Computed values

NbCuAl (I4mm), (110) slab, 12.2 Å thick film by DFT (r2SCAN) → WF 4.22 eV
V3Mo (Cmcm), (110) surface, 9.8 Å film by r²SCAN+D3(BJ)-ATM → WF 4.02 eV
CrAl2, (001) slab, ca. 12 Å thick, outermost aluminum exchanged for indium by hybrid DFT (HSE06) (remark: doubtful) → WF 4.38 eV
TaCo3 (I4/mmm), (100) slab, 3.6 Å thick film by hybrid DFT (HSE06) (remark: doubtful) → WF 4.09 eV
Y3AuAl3Ge2 (P-62m), (10-10) slab, 18.1 Å thick film by hybrid DFT (HSE06) → WF 2.85 eV
ScWO4 (Cmmm), (010) slab, 13.9 Å thick film by DFT (r2SCAN) → WF 4.32 eV
Sc5Ru4Au (P4/mmm), (110) slab, 9.1 Å thick film by r²SCAN+SOC → WF 4.03 eV
YMoO3 (Pnma), (100) slab, 11.8 Å thick film by DFT (PBEsol) (remark: not the ground state; doubtful: the cells may be in different spin or electronic states, so their differences needn't come from the stated change) → WF 3.69 eV
Ti5Ru3 (P4/mmm), (110) surface, 10.8 Å film by DFT (r2SCAN) → WF 4.38 eV
Cu2Sn3, (0001) slab, approximately 13 Å thick by PBEsol+SOC → WF 4.21 eV
ZrPS (P4/nmm), (100) surface, 8.9 Å film by DFT (PBEsol) → WF 4.17 eV
Zr4C3P (R-3m), (11-20) slab, 8.4 Å thick film by DFT (PBEsol) → WF 3.74 eV
Pd8SnAs2 (P-1), (100) slab, 13.4 Å thick film by DFT (PBEsol) → WF 4.85 eV
NbW4 (C2/m), (110) slab, 8.5 Å thick film by r²SCAN+SOC → WF 4.48 eV
TiNb2Mo3 (Cmm2), (010) surface, 9.0 Å film by MS-B86bl → WF 4.40 eV
TiTaMo2 (Cmcm), (001) slab, 6.7 Å thick film by WC → WF 4.40 eV
Mg2ScSn3 (Cmmm), (010) slab, 21.4 Å thick film by DFT (PBEsol) → WF 3.85 eV
VO (P4/nmm), (100) surface, 7.0 Å film by DFT (LDA) → WF 3.94 eV
Sc3Ir2In3, (10-10) slab, thickness ≈ 13 Å, indices referred to the ordered cell, Y substituted for the outermost Sc by hybrid DFT (HSE06) → WF 3.10 eV
Hf3N (R-3c), (11-20) surface, 11.0 Å film by HSE12s → WF 3.28 eV
ScNiAl2, (001) slab, ca. 13 Å thick, outermost aluminum exchanged for zinc by DFT (LDA) → WF 4.34 eV
TaNbMoP3 (Cm), (010) slab, 9.8 Å thick film by DFT (PBEsol) → WF 4.30 eV
ScTiIrNi (F-43m), (110) slab, 10.9 Å thick film by DFT (LDA) → WF 3.61 eV
Hf2Ti2Se7Te, neutral selenium vacancy defect (site 7 of 7) in a sheet, 36 atoms/cell by DFT (r2SCAN) → WF 5.06 eV
LaPdGeP (P4/nmm), (100) slab, 12.5 Å thick film by hybrid DFT (HSE06) → WF 3.71 eV
RbCo3O6, (010) film, about 13 Å thick (on the ordered crystal's own axes), with Ir for the outermost Co by DFT (LDA) → WF 4.76 eV
Rh6NiAl5 (Cmmm), (010) slab, 6.3 Å thick film by PBEsol+SOC → WF 4.92 eV
CaLaNiCu (Amm2), (010) slab, 5.9 Å thick film by vdW-DF-cx → WF 2.52 eV
Au6Ag5Cu (Immm), (001) slab, 6.1 Å thick film by DFT (r2SCAN) → WF 4.63 eV
Ru2Co2CuAl5 (P4/mmm), (110) slab, 6.3 Å thick film by DFT (r2SCAN) → WF 4.83 eV
MoVS3Se, iodine at the sulfur position (site 2 of 3) in a sheet, doped with 5.56% iodine by hybrid DFT (HSE06) (remark: doubtful) → WF 5.96 eV
InGaTe (P3m1), (11-20) surface, 10.4 Å film by hybrid DFT (HSE06) → WF 3.90 eV